Task: estimate the r2SCAN+rVV10 result for a neutral Pb_Bi center in PbBi2Po4 in R-3m, #166 (28-atom host supercell).
Answer: mean outward displacement of first-shell atoms from the defect site 0.041 Å and maximum change in position of a host atom 0.050 Å

Task: estimate the r²SCAN result for a neutral V_Cd center (site 2 of 4) in ordered Cd0.8Zn0.2S0.6Se0.4 in Cm, #8 (30-atom host supercell).
Answer: mean outward displacement of first-shell atoms from the defect site -0.396 Å and maximum change in position of a host atom 0.854 Å